1. In₈NiZr₂ in P4/mmm, No. 123: r²SCAN energy of formation -0.25 eV/atom
2. TiNiCu in I4mm: r²SCAN energy of formation -0.31 eV/atom
3. AgO₃Rh in R3̄c, No. 167: r²SCAN energy of formation -0.43 eV/atom
4. CdGaBO4 in I-4: r²SCAN energy of formation -2.05 eV/atom
5. KNZn in P6̄m2, No. 187: r²SCAN energy of formation -0.03 eV/atom
6. I₄Pd₂Rb in Pmmm, No. 47: r²SCAN+rVV10 energy of formation -0.52 eV/atom
7. BaSm2ZnO5 in Pnma: HSE energy of formation -2.91 eV/atom
8. KAuF4 in I4/mcm: r²SCAN energy of formation -1.97 eV/atom
9. CoGeZn in Imm2, No. 44: r²SCAN energy of formation -0.05 eV/atom
10. BaKSb in F4̄3m, No. 216: r²SCAN+rVV10 energy of formation -0.96 eV/atom
11. KRbS in Pnma, No. 62: HSEsol energy of formation -1.14 eV/atom
12. AsTe₅W₃ in R3̄m, No. 166: r²SCAN+rVV10 energy of formation -0.07 eV/atom
13. Li2MgC in P63/mmc: r²SCAN energy of formation 0.20 eV/atom
14. PtSc₂ in Pnma, No. 62: GGA-PBE energy of formation -0.97 eV/atom
15. CrLa₂O₆V in P2₁/c, No. 14: HSE energy of formation -3.15 eV/atom
16. B₂Ni₄OsTa₄ in Cmmm, No. 65: GGA-PBE energy of formation -0.49 eV/atom
17. BrEu₂F₃ in P3̄m1, No. 164: r²SCAN+rVV10 energy of formation -3.70 eV/atom
18. Sr2Co2O5 in Ima2: r²SCAN+U energy of formation -2.08 eV/atom
19. KLiO₂Pb in Cm, No. 8: HSE06+D3 energy of formation -1.43 eV/atom
20. MoO₅V in P4/nmm, No. 129: HSE energy of formation -2.22 eV/atom
21. Cl₄Pb in I4̄3m, No. 217: GGA-PBE energy of formation -0.66 eV/atom
22. Ni3CuAs2Se2 in P-3m1: r²SCAN energy of formation -0.25 eV/atom
23. tetragonal Mn₂RhSn in I4̄m2, No. 119: r²SCAN+rVV10 energy of formation -0.37 eV/atom
24. BiBrH₂K₆ in Pmn2₁, No. 31: r²SCAN+rVV10 energy of formation -0.71 eV/atom
25. Br₂CoO₂Sr₂ in I4/mmm, No. 139: r²SCAN energy of formation -2.26 eV/atom
26. iodide of Millon's base (Hg₂IN): r²SCAN energy of formation 0.22 eV/atom
27. FeGe10 in P-3m1: r²SCAN energy of formation 0.15 eV/atom
28. AgLuTe₂ in P2₁/m, No. 11: r²SCAN+rVV10 energy of formation -0.98 eV/atom
29. BiK₃O₄ in P1̄, No. 2: GGA-PBE energy of formation -1.28 eV/atom
30. AgBiSe₄Sn₂ in R3̄m, No. 166: r²SCAN+rVV10 energy of formation -0.37 eV/atom
31. K3CoF6 in C2/m: r²SCAN+U energy of formation -2.72 eV/atom
32. Ir₃Os₄Ta in P6̄m2, No. 187: r²SCAN energy of formation -0.22 eV/atom